Sr2Ir2GaSi [No. 99] was studied in vdW-DF-cx, where its density of states within about 0.4 eV of the Fermi energy equals 0.458 states/eV per atom.
Within HLE17, the (110) facet of NbIrCuAl [No. 216] (t_film = 6.5 Å) is found to have an E_vac − EF of 4.90 eV.
Within r²SCAN+rVV10, Rh-site Ru in Sr3InRhO6 [No. 167] (1 of 4 replaced) (remark: doubtful: the cell isn't fully relaxed) is found to have a substitution energy E_sub of 0.56 eV.
Within PET-OMat-S (machine-learned potential), the (110) facet of LaYGa2 [No. 123] (t_film = 20.5 Å) is found to have a surface energy σ of 0.87 J/m^2.
The (100) facet of LaNi4In6 [No. 121] (t_film = 10.0 Å) was studied in HSE06, where its density of states within about 0.2 eV of the Fermi energy equals 0.477 states/eV per atom.
Pd-site Li in CaYRhPd [No. 216] (1 of 8 replaced) was studied in r2SCAN, where its density of states within about 0.4 eV of the Fermi energy equals 0.427 states/eV per atom.
Within PBEsol, RhNiCu4 [No. 123] is found to have a volume per atom of 11.6 Å3/atom.
Within HSE06+D3(BJ), a neutral Te self-interstitial in Hf3Sn2Se5Te5 [No. 1] (30-atom host supercell) is found to have a density of states within about 0.4 eV of the Fermi energy of 0.208 states/eV per atom.
The (010) facet of Ga3NP2 [No. 44] (t_film = 5.5 Å) was studied in GW (G0W0 from r²SCAN), where its theoretical band gap Eg equals 2.09 eV.
Within MVS, MgCu2Zn3O6 [No. 157] is found to have a density of states within about 0.4 eV of the Fermi energy of 0.404 states/eV per atom, a DOS spin polarization near EF of -92.76 % and a largest local magnetic moment (spin contribution) of 0.625 Bohr magnetons.
Within HISS, the (11-20) facet of ZrPd2O6 [No. 162] (t_film = 5.1 Å) is found to have a theoretical minimum vertical band gap of 2.757 eV.
Cd3Zn2S2Te3 [No. 160] was studied in LDA (remark: doubtful: it includes the strain energy of another functional's geometry), where its enthalpy of formation equals -0.45 eV per atom.